Simulation summary

D03 Fe3Ga (space group Fm-3m) / vdW-DF-cx / net spin moment 1.49 μB per atom
rhodochrosite (manganese carbonate) (space group R-3c, No. 167) / DFT-PBEsol (remark: in its own antiferromagnetic order) / net spin moment 0.00 μB per atom
Rh<sub>3</sub>Th<sub>7</sub> (space group P6<sub>3</sub>mc, #186) / revPBE / net spin moment 0.00 μB per atom
LiCa3OsO6 (space group R-3c) / r2SCAN+rVV10 (remark: in its own antiferromagnetic order) / net spin moment 0.00 μB per atom